According to DFT-r2SCAN, CoMnO3 in R-3 has a crystal density of 5.68 g/cm3, an energy above the convex hull of competing phases of -2 meV/atom and an E_coh of 5.03 eV per atom.
At the DFT-r2SCAN level, ScMnSn2 in Pbam shows a crystal density of 6.67 g/cm3, an energy above the convex hull of competing phases of -14 meV/atom, an E_coh of 3.83 eV per atom and a Fermi-level density of states of 0.50 per eV per atom.
At the DFT-r2SCAN level, TaMoO4 in Cmmm shows a crystal density of 7.97 g/cm3, an energy above the convex hull of competing phases of 71 meV/atom and an E_coh of 6.68 eV per atom.
At the r²SCAN+U level, Ba2VO4 in P21/c shows a crystal density of 5.33 g/cm3 and an energy above the convex hull of competing phases of -8 meV/atom.
At the r²SCAN+rVV10 level, HgCdTeSe in R3m shows a crystal density of 6.83 g/cm3, an energy above the convex hull of competing phases of 41 meV/atom and an E_coh of 2.22 eV per atom.
According to DFT-r2SCAN, YSb3S6 in P21/m has a crystal density of 4.33 g/cm3, an energy above the convex hull of competing phases of 52 meV/atom and an E_coh of 3.73 eV per atom.
At the r²SCAN+U level, Li6Cu9(PO4)8 in P-1 shows a crystal density of 3.91 g/cm3 and an energy above the convex hull of competing phases of 10 meV/atom.
According to DFT-r2SCAN, BaRuO4 in P21/c has a crystal density of 4.85 g/cm3, an energy above the convex hull of competing phases of 2 meV/atom and an E_coh of 5.09 eV per atom.